r²SCAN+rVV10 run on MnNi3 in P63/mmc, hexagonal, (0001) face, slab thickness = 4.0 Å (remark: doubtful) finished: density of states within about 0.2 eV of the Fermi energy = 0.787 states/eV per atom, DOS spin polarization near EF = -40.97 %
DFT-r2SCAN run on NbMoAl6 in C2/m, monoclinic, (010) face, slab thickness = 7.7 Å finished: density of states within about 0.2 eV of the Fermi energy = 0.369 states/eV per atom, DOS spin polarization near EF = -6.62 %, maximum local spin moment = 0.081 μ_B
DFT-r2SCAN run on TaIrNiZn in I-4m2, (100) surface, 7.8 Å film finished: density of states within about 0.2 eV of the Fermi energy = 0.657 states/eV per atom
vdW-DF-C09 run on Ti4MoCo3 in P4/mmm, tetragonal, (110) face, slab thickness = 8.5 Å finished: density of states within about 0.2 eV of the Fermi energy = 0.849 states/eV per atom
DFT-PBEsol run on Y2CoZn in Fm-3m, (110) surface, 4.8 Å film finished: density of states within about 0.2 eV of the Fermi energy = 1.044 states/eV per atom
DFT-HSE06 run on Co4Pt5Cu in P4/mmm, tetragonal, (101) face, slab thickness = 10.6 Å finished: density of states within about 0.2 eV of the Fermi energy = 0.306 states/eV per atom, DOS spin polarization near EF = -11.07 %, maximum local spin moment = 2.511 μ_B
r²SCAN+SOC run on ScAuGa in P63/mmc, hexagonal, (11-20) face, slab thickness = 6.6 Å (remark: doubtful) finished: density of states within about 0.2 eV of the Fermi energy = 0.741 states/eV per atom
DFT-HSE06 run on Rh2NiAl in Fm-3m, cubic, (110) face, slab thickness = 4.2 Å finished: density of states within about 0.2 eV of the Fermi energy = 0.426 states/eV per atom, DOS spin polarization near EF = -63.27 %, maximum local spin moment = 1.401 μ_B
DFT-PBEsol run on MgIn6Sn2 in P-3m1, trigonal, (11-20) face, slab thickness = 7.8 Å (remark: doubtful) finished: density of states within about 0.2 eV of the Fermi energy = 0.407 states/eV per atom
DFT-PBEsol run on TaW4 in I4/m, tetragonal, (100) face, slab thickness = 14.2 Å finished: density of states within about 0.2 eV of the Fermi energy = 0.640 states/eV per atom
MVS run on VPd3 in P63/mmc, hexagonal, (0001) face, slab thickness = 4.4 Å finished: density of states within about 0.2 eV of the Fermi energy = 0.970 states/eV per atom, DOS spin polarization near EF = 65.68 %, maximum local spin moment = 1.968 μ_B
DFT-r2SCAN run on Y4InSe3 in I4/mmm, tetragonal, (100) face, slab thickness = 5.8 Å (remark: doubtful) finished: density of states within about 0.2 eV of the Fermi energy = 0.448 states/eV per atom
vdW-DF3-opt2 run on Ni3Cu5In4 in P-3m1, trigonal, (10-10) face, slab thickness = 11.1 Å finished: density of states within about 0.2 eV of the Fermi energy = 0.500 states/eV per atom
DFT-r2SCAN run on ordered Ga0.7Al0.3 in C2/m, monoclinic finished: density of states within about 0.2 eV of the Fermi energy = 0.345 states/eV per atom
DFT (LDA) run on Hf6In2N in P-3m1, (0001) surface, 5.1 Å film finished: density of states within about 0.2 eV of the Fermi energy = 1.053 states/eV per atom
HISS run on La3RhAl3Ge2 in P-62m, hexagonal finished: density of states within about 0.2 eV of the Fermi energy = 0.210 states/eV per atom